Within TASK, V_O–2H complex near the interface of a-SiO2 on a-InGaZnO4 (6.3 angstroms inside the InGaZnO4 (amorphous) from interface 2) (remark: one site in one model; the glass itself may hold the carrier; the passivant doesn't stay bonded at the defect; includes a wider rearrangement of the stack; an unsure charge correction; its depth differs with its charge; the same calculation in HSE06 missed its lab check) is found to have a thermodynamic charge-state transition energy (+4/+2) measured from the valence band top of amorphous InGaZnO4 of 2.00 eV.
A Zn atom (bonded to 5 O; to 4 O without the defect; 3.96 Å from the defect) at an O vacancy holding two H (charge +2; as one H on metal and a hydroxyl; the missing O was bonded to 1 In and 3 Zn; nearest metals In at 1.9 Å, Zn at 2.2 Å, Zn at 2.2 Å, Zn at 2.3 Å and In at 3.3 Å) in In-Zn-O in the amorphous phase (In:Zn at. ratio 1:3) was studied in r2SCAN (remark: such values missed their lab check; a learned potential made the glass), where its nuclear quadrupole coupling constant C_Q of ⁶⁷Zn equals -20.2 MHz and its electric field gradient asymmetry parameter equals 0.76.
CH3NC(CH3)O(ads) → CH3C(O)NCH2(ads) + H(ads) on the Co(0001) surface was studied in r2SCAN+rVV10//rev-vdW-DF2 (remark: the same calculation in rev-vdW-DF2 missed its lab check), where its barrier height from the adsorbed reactant to the transition state equals 0.85 eV.
An O atom (bonded to 3 In and 1 Zn; 2.79 Å from the defect) at an O vacancy holding two H (charge 0; as two H on metals; the missing O was bonded to 4 In; nearest metals In at 2.1 Å, In at 2.2 Å, In at 2.5 Å, In at 2.5 Å and Ga at 3.6 Å) in a-In–Ga–Zn–O with cation ratio In:Ga:Zn = 3:1:2 was studied in LAK on r2SCAN geometries (remark: such values missed their lab check; a learned potential made the glass), where its NQCC C_Q for ¹⁷O equals 3.22 MHz.
Within TASK on r2SCAN+rVV10 geometries, a parallel-plate capacitor of wurtzite-type Al0.67Sc0.33N(0001) with both Mo(110) plates grounded (8 cation planes thick, ordered alloy with zigzag chains of the rarer cation, bcc Mo strained to fit the film, abrupt single-domain model, with Al in place of the metal of the electrode's first plane at its top interface) (remark: not checked against measurements; an electrode reconstructed) is found to have a change in mean electron barrier of both interfaces on polarization reversal (Pup − P_down) of 0.14 eV.
Within HSE06 ΔSCF on r2SCAN+rVV10 geometries, a surface Hf atom (bonded to 5 O, and to O of the adsorbate; 1.7 Å below the adsorbate-free surface's top heavy atom) beside intact adsorbed MeOH on clean amorphous HfO2 surface (0.84 nm⁻² coverage) (remark: its lab check passed, but had no case like this; one small patch, and a learned potential made the glass; at best metastable, as a reacted form is lower; less sure for a transition metal in a compound) is found to have a Hf 4f7/2 core-level shift with respect to the substrate line of 0.58 eV.
ZrO2 (polar orthorhombic, No. 29) doped with Y and V on 9.38% and 9.38% of the cation sites respectively (zero stress, one Zr26Y3V3O64 SQS supercell, coherent switching path through the t-phase) was studied in r2SCAN+rVV10 (remark: this method missed its lab check; the polar phase is strongly distorted; real films switch at far lower fields), where its intrinsic coercive field for forward switching, from the steepest slope of the energy path equals 12.5 MV/cm and its intrinsic Ec from the steepest slope of the path (backward) equals 11.7 MV/cm.
Within r2SCAN, RuAl (CsCl prototype), Σ3 (111)[1-10] symmetric tilt grain boundary, Ta on Al site (preferred segregation site, areal solute density 1/0.62 nm⁻²) is found to have a distance between the tantalum solute and its closest ruthenium neighbor of 2.56 Å, a distance between the tantalum solute and its closest aluminum neighbor of 3.02 Å, a net Bader charge of the Ta solute of 1.37 e, a Hirshfeld magnetic moment of the Ta solute of 0.00 μ_B and a Voronoi polyhedral volume of the Ta solute atom of 14.9 Å³.
Within HSE06, C on O's site next to Si on Zr's site in monoclinic ZrO2 (space group P21/c) (charge +3, spin 1/2, on the O site with 3 Zr at a mean 2.09 Å, about C1 symmetry, nucleus: C with 2 O at 1.33 to 1.37 Å, 1 Si at 1.85 Å and 1 Zr at 2.73 Å, part of the defect and with the most spin) is found to have a ¹³C hyperfine A-tensor eigenvalue closest to zero of 55.4 MHz, an A(¹³C) principal value (second largest in magnitude) of 56.4 MHz, a largest-magnitude principal component of the carbon-13 HFC tensor of 215 MHz and a core polarisation term of the ¹³C isotropic HFCC of -58.6 MHz.
The reaction Y(CH3)* + F* + Al(CH3)3(g) → Y(CH3)2* + AlF(CH3)2(g) at the added Y atom (originally bonded to 6 F) on YF3(010) with one added YF3 unit (1.66 nm² cell) was studied in RPBE//r2SCAN+rVV10 (remark: not checked against measurements), where its reaction energy of the ligand's uptake equals 1.12 eV.
Ag on Mg's site in MgO (space group Fm-3m) (net spin 1 μB at charge +2 and 2 μB at charge +1) was studied in HISS (remark: such values missed their lab check), where its E_rel (q = +2, from the q = +1 geometry) equals 1.24 eV, its electron–phonon coupling strength (Huang–Rhys factor) in charge state +2, from the geometry of charge state +1 equals 17, its energy of the effective phonon mode at charge +2, 1D configuration coordinate for the +2/+1 transition equals 66 meV, its E_rel (q = +1, from the q = +2 geometry) equals 1.43 eV, its electron–phonon coupling strength (Huang–Rhys factor) in charge state +1, from the geometry of charge state +2 equals 20 and its energy of the effective phonon mode at charge +1, 1D configuration coordinate for the +2/+1 transition equals 66 meV.
Within BEEF-vdW on rescaled rev-vdW-DF2 geometries, Co in place of one N atom 2.1 Å below the TiN(100) surface (remark: the same calculation in rev-vdW-DF2 missed its lab check on pure metals; a lower state may have been missed; a lower magnetic state may have been missed; reference state: a lower magnetic state may have been missed) is found to have an energy of the impurity at this site relative to the same kind of site 4.3 Å deep (negative means more stable here) of -0.04 eV.
polar orthorhombic (Pca21) HfO2 with Sc on 12.5% of the cation sites and compensating vacancies on 3.12% of the O sites ((111) film at 0% biaxial strain, one quasi-random Hf28Sc4O62 cell, uniform polarization reversal with the polar and spacer layers swapping roles) was studied in r2SCAN (remark: not checked against measurements; the band's highest image may be no saddle), where its polarisation switching barrier equals 61.3 meV per formula unit.
rock-salt MgO with 4 Y for Mg and 2 Mg vacancies per 16 formula units (lowest in energy of the arrangements tried, cell shape and volume relaxed, space group C2) was studied in r2SCAN+rVV10 (remark: not checked against measurements), where its Mg-site ECoN equals 5.5, its maximum displacement d_max of Mg from its ideal site equals 0.12 Å and its maximum displacement d_max of O from its ideal site equals 0.38 Å.
Within HSE06, F_Se point defect in unsupported puckered 2D SnSe (remark: a lower bound, as the guest's own compounds aren't counted; not checked against measurements) is found to have an energy of formation when neutral, tin-rich, taking fluorine from F2 gas of -2.03 eV and an energy of formation when neutral, selenium-rich, taking fluorine from F2 gas of -1.24 eV.
Within r2SCAN+rVV10, the reaction InCl3(g) → InCl2* + Cl* (dissociative adsorption; the two halves go to neighbouring atoms of two dimers in one row) at whichever two nearby dimer atoms give the lowest path (bare Ge and bare Ge) on clean Ge(001)-(2×1) (2.56 nm² supercell) (remark: this method missed its lab check on barriers; a lower path may exist; a state with two lone dangling bonds may have a lower, spin-polarized form; other bonds change too; the saddle may be that of another motion) is found to have a reverse reaction barrier of 0.46 eV.
Within PBEsol + Kubo-Greenwood, randomly placed Cu atoms on Mo sites in Mo (space group Im-3m) (6.0 per 100 lattice sites, atoms at rest, averaged over directions) is found to have a residual electrical resistivity of 33.3 μΩ·cm and a residual resistivity per unit defect concentration of 5.5 μΩ cm per % of sites.
Within DD-r2SCAN + one-dimensional multiphonon theory with HSE06 coupling, the vacancy-H pair (V_O–H_i) in ordered Hf0.5Zr0.5O2 (space group Pc) (O site, CN = 1 Hf + 2 Zr, ⟨d⟩ = 2.11 Å, M = 0 μB (q = -1) and 1 μB (q = -2), metastable geometry for q = -1) (remark: a lower electronic state was found; such values missed their lab check badly, and real capture can be far faster) is found to have a direct multiphonon electron capture cross-section at 300 K, charge state -1 of 2.3e-16 cm².
Ni substituting for Si at the coincidence interface of C54 TiSi2(001) with Si-terminated 3C-SiC(111) (Si-site substitutional, d = 3.2 Å from the interface plane, solute density 1 per 0.59 nm², commensurate at 3:7 surface cells, rotated through 10.7°, SiC lattice strained by 1.6% and 1%, axes labelled so a < b < c) was studied in r2SCAN (remark: not checked against measurements; an idealized interface, with no sites tried inside the SiC), where its E_seg vs. substitutional solute in bulk TiSi2 (E_seg < 0: segregation favored) equals -1.49 eV.
The Hf-Zr pair (Hf_Al–Zr_Al) in alpha-Al2O3 (charge +1, spin 1/2, about C3 symmetry, nucleus: Al with 6 O at 1.81 to 1.99 Å, 2.93 Å from the atom with the most spin, mean of 3 alike) was studied in HSE06 (remark: the isotropic part lacks core polarization), where its isotropic hyperfine parameter a for ²⁷Al equals 3.52 MHz and its axial part b of the aluminum-27 hyperfine interaction (A∥ = A_iso + 2b) equals 0.42 MHz.
Within LAK on r2SCAN geometries, an In atom (bonded to 5 O; to 6 O without the defect; 2.33 Å from the defect) at an O vacancy (charge 0; the missing O was bonded to 3 In and 1 Ga; nearest metals Ga at 1.6 Å, In at 2.0 Å, In at 2.3 Å, In at 2.7 Å and Ga at 3.4 Å) in In-Ga-O in the amorphous phase (In:Ga at. ratio 3:1) (remark: such values missed their lab check, which had only other elements; a learned potential made the glass; it may ionize in a larger cell) is found to have a nuclear quadrupole interaction constant C_Q(¹¹⁵In) of 166 MHz.
a regular Si–O bond near the interface in a HfO2/SiO2/Si(110) stack (1.0 Å into the amorphous SiO2 from interface 1, the upper (110) face of Si against SiO2, total charge 0, reaction: among the atoms of Si-O + HF, a step that breaks O-H and F-H and forms O-H, Si-F, O-Hf and Si-F) was studied in r2SCAN (remark: one path at one site in one model; not checked against measurements), where its reaction energy ΔEr (EFS − EIS) equals 0.46 eV.
Within r2SCAN+rVV10, a bilayer of α-In2Se3-type In2S3 (fourfold side down) on α-In2Se3-type In2S3 (fourfold side up) in AcBbA AbBcA stacking (-4% in-plane biaxial strain, sites labeled bottom to top, uppercase for anions and lowercase for cations) (remark: not checked against measurements; a layer's own planes slip at some shifts, so it may keep its form only by symmetry) is found to have a relative energy (AcBbA BcCaB stacking taken as zero) of 72.19 meV per unit cell and a distance from the top atomic plane of the lower layer to the bottom atomic plane of the upper layer of 3.738 Å.
Within rev-vdW-DF2, CNH adsorbed on Si-terminated IrSi(011) (b < a < c) precovered with 15.3 Si nm⁻² (supercell area of 1.57 nm²) (remark: this method missed its lab check on clean surfaces; the surface itself rearranges; an adsorbed state may be short-lived; the layer is metastable) is found to have a formation energy referenced to gas-phase CH4, NH3 and H2 of 1.77 eV and a change in E_ads with respect to the pristine surface (positive = less strongly bound) of 0.13 eV.